First-principles data

formula & space group & system & theory & remark & surface energy [J/m2] \\
\hline
InGa2As2Sb & Cm & (010) surface, 6.3 Å film & GGA-PBEsol & - & 0.6 \\
ZrCo4Ge6 & I-42m & (001) surface, 12.8 Å film & HISS & doubtful: it includes the strain energy of another functional's geometry & 1.6 \\